| formula | system | functional | remark | shortest O-Ta bond length between adsorbate and surface [Å] |
|---|---|---|---|---|
| clean c-TaN(100) substrate, distorted, after O₃ adsorption | coverage 0.65 × 10¹⁴ cm⁻², molecular state | rev-vdW-DF2 | the thin slab distorts; the surface is metastable, as it has a lower form; at best metastable, as a reacted form is lower in r2SCAN+rVV10 | 1.94 |